Compound; System; Method; Remark; Result
methylated amorphous SiO2 (a model of SiOCH), with 2.8 Si-CH3 and 1.4 OH per nm², carrying the product of O-H* + Ru(EtCp)2 → O-Ru(EtCp)* + EtCpH; reaction Ru(EtCp)* + H2 → RuH(EtCp)* + H* (with that H on an atom that held the fragment), 1.45 nm² cell, gas at 10 Pa; transition-state theory on r2SCAN+rVV10; "not checked against measurements; one patch of a glass that a learned potential made; the precursor's own reaction is doubtful; the product can fall back, so it assumes a further step that takes 1 s; the slab may have a lower form"; "log10 of the site-normalised net rate (s⁻¹) at 150 °C, parallel reactions not considered -16.0; log10 of the site-normalised net rate (s⁻¹) at 250 °C, parallel reactions not considered -14.9; log10 of the site-normalised net rate (s⁻¹) at 350 °C, parallel reactions not considered -14.2; log10 of the site-normalised net rate (s⁻¹) at 450 °C, parallel reactions not considered -13.6"
F_ad on Cu(111); -; r2SCAN+rVV10//rev-vdW-DF2; the same calculation in rev-vdW-DF2 missed its lab check; "energy of adsorption (negative = exothermic) -4.13 eV; formation energy w.r.t. HF(g) + H₂(g) -0.46 eV"